Computed values

| Formula | Space group | Case | Method | Remark | Result |
|---|---|---|---|---|---|
| Si(110), with one H on each top Si atom, then modified (added HCl: 4.8 per nm²) | - | recoil ejection of SiHCl2 from the surface, kick along the outward normal to the group SiHCl2 as a whole, which has 1 Si-Si bond to the surface and whose Si lies 1.91 Å below the highest atom, 1.25 nm² cell at 0 K | r²SCAN molecular dynamics | this method missed its lab check on differences between elements' cohesive energies; may be off, as the trajectory didn't conserve energy well; the threshold for a recoil of one of its atoms alone could be quite different | minimum recoil kinetic energy needed to escape the surface 4.74 eV; threshold recoil energy normalized to the frozen-atom removal energy 1.65 |
| diffusion of the Ti self-interstitial along the Σ5 (310)[001] symmetric tilt grain boundary in rock-salt TiN | - | - | DFT (PBEsol) | not checked against measurements | migration energy barrier in the [001] direction 2.75 eV; migration energy barrier in the [1-30] direction 2.53 eV; migration barrier along the easiest direction, referenced to bulk 2.44 eV; migration barrier in the easiest direction minus the bulk's, plus the segregation energy -5.52 eV |
| Si–O bond cleavage in Si(OH)₃-OSi(OH)₃ (a cluster model of SiO₂) by HF in aqueous solution | - | no further explicit waters, etchant at 1 mol/L, associative path | DLPNO-CCSD(T)/CBS//B3LYP-D4 plus ωB97M-V/SMD solvation | this method missed its lab check | reactant-complex free energy at 25 °C, referenced to the free reactants 6.5 kJ mol⁻¹; G_rel of the Si–F bond-forming, H-transfer transition state TS1 (25 °C, zero at separated reactants) 102.6 kJ mol⁻¹; relative Gibbs energy of the intermediate adduct (25 °C, separated reactants taken as zero) 8.2 kJ mol⁻¹; free energy of the second transition state (Si–O bond breaking and hydrogen transfer) with respect to the isolated reactants at 25 °C 100.3 kJ mol⁻¹; Gibbs energy ΔG of the post-reactive complex relative to the reactants at infinite separation (25 °C) -4.3 kJ mol⁻¹ |
| amorphous multicomponent oxide with In, Ga and Zn cations in a mole ratio of 2:3:1 | - | O atom (bonded to 1 In and 2 Ga; 2.86 Å from the defect) at an O vacancy (charge +2; the missing O was bonded to 2 In and 2 Ga; nearest metals Ga at 2.2 Å, In at 2.4 Å, In at 2.5 Å, Ga at 3.0 Å and Ga at 3.3 Å) | r2SCAN meta-GGA | such values missed their lab check; a learned potential made the glass | NQCC C_Q for ¹⁷O 5.72 MHz; η (EFG) 0.84 |
| H-adsorbed wurtzite ZnO(10-10) (11.9 atoms/nm², initially bare) | - | 1.34 nm² slab cell | r²SCAN+rVV10 | a rebuilt layer, which a real surface needn't reach; from a provisional projection | bond-averaged ICOHP for intact back bonds from surface Zn with 1 added H to neighboring O, after modification -1.97 eV |
| zinc-blende GeSi | F-43m | Au-on-Si substitution, ordered model, q = +1, n_def = 1×10²⁰ cm⁻³, without phonon-carrier scattering | HSE06 (partly with r²SCAN force constants) + T-matrix and Boltzmann transport | the same calculation in r2SCAN missed its lab check on dopants that give free carriers; rough, as its electronic state depends on the k-points; the real, disordered material conducts heat much less well; rough, as an atom is too loosely held to be harmonic; the force constants are rough | relative lowering of the 300 K lattice thermal conductivity 87 %; extra thermal resistivity at T = 300 K 51 m K/kW |
| F on N's site with added H near the interface of Si3N4 on the polar faces of GaN | - | 3.2 Å from the Si₃N₄/Ga-face GaN(0001) interface (interface 1), on the GaN side | r2SCAN meta-GGA | one site in one model; not checked against measurements | binding energy of H (positive for bound) referenced to the H interstitial 4.9 Å deep in GaN, EF at midgap of GaN -0.13 eV; binding energy (positive if bound) relative to interstitial H 4.9 Å into the GaN, Fermi level at the CBM of GaN 1.39 eV |
| gallium arsenide | - | Rh-on-Ga substitution, ground-state structure at each charge state q | HSE06 hybrid DFT | the spin is unsure | thermodynamic transition level ε(+1/0) relative to the valence band maximum at a hydrostatic volumetric strain of -1.5% 0.356 eV; thermodynamic transition level ε(+1/0) relative to the valence band maximum at a hydrostatic volumetric strain of +1.5% 0.355 eV; charge transition level ε(+1/0) relative to the VBM at -2% biaxial strain in the (001) plane, most favorable defect orientation 0.323 eV; charge transition level ε(+1/0) relative to the VBM at +2% biaxial strain in the (001) plane, most favorable defect orientation 0.158 eV; Fermi level above EV at which the stable charge state changes between +1 and 0, for the lowest-energy defect orientation at -1% strain under uniaxial stress along [110] 0.278 eV; Fermi level above EV at which the stable charge state changes between +1 and 0, for the lowest-energy defect orientation at +1% strain under uniaxial stress along [110] 0.340 eV |
| the reaction RuCl2(CO)3* + H* → RuCl(CO)3* + HCl* on Ru(0001) precovered with 9.8 H per nm² | - | 1.02 nm² cell | harmonic transition-state theory on optB88-vdW//rev-vdW-DF2 | the same calculation in rev-vdW-DF2 missed its lab check on clean surfaces' barriers; the barrier may be too high, as the path starts above the reactants' lowest state; the barrier may be too low, as DFT didn't follow the whole path; DFT didn't follow the whole path; may be too fast, as any rise to the separated fragments isn't counted | log10(kf/s⁻¹) at 200 °C, per site at unit coverages -1.4; log10(kf/s⁻¹) at 300 °C, per site at unit coverages 1.1; log10(kf/s⁻¹) at 400 °C, per site at unit coverages 2.9 |
| reaction Ir(C2H4)(Cp)* → Ir(C2H4)* + (Cp)* on Ir(100) | - | - | harmonic transition-state theory on optB88-vdW//rev-vdW-DF2 | the same calculation in rev-vdW-DF2 missed its lab check on barriers | common logarithm of the rate constant of the back reaction in s⁻¹ per site, at 300 °C and unit coverages 0.1 |
| CH₃C(CH₂)NH₂* → CH₂C(CH₂)NH₂* + H* on the Al-terminated NiAl(100) surface | - | - | harmonic transition-state theory on optB88-vdW//rev-vdW-DF2 | the same calculation in rev-vdW-DF2 missed its lab check on barriers; a much lower path may exist | log10 kf(200 °C) in s⁻¹ 0.3; log10 kf(300 °C) in s⁻¹ 2.6; log10 kf(400 °C) in s⁻¹ 4.2; common logarithm of the rate constant of the back reaction in s⁻¹ per site, at 300 °C and unit coverages 2.4; log10 of the reactive sticking probability at 300 °C 0.0 |
| interstitial hydrogen in amorphous indium tin zinc oxide (In:Sn:Zn = 3:1:2) | - | mean over 3 sites with 1 In + 1 Sn around the site, Fermi level at the conduction band minimum, against ½H2 | HSE06 hybrid DFT | a learned potential made the glass; not checked against measurements | energy of formation at charge -1, taking only the hydride form for charge -1 1.36 eV |